Simulation summary

- orthorhombic palladium monosilicide(0 0 1), 15.2 Å thick film: PBE (remark: doubtful: it includes the strain energy of another functional's geometry) γ_surf 1.59 J/m²
- cubic BaSnO3 in Pm-3m, Li substituting for Ba, 1 in 8: PBEsol substitutional energy 4.98 eV